[DD-PBE0] interstitial H2O (molecular or as 2 OH) in a-In-Ga-Zn-O with In:Ga:Zn = 5:1:3 (remark: a learned potential made the glass; not checked against measurements, and a related check on crystals missed): standard deviation over sites beside voids of the energy as two hydroxyls less that as the whole molecule = 0.48 eV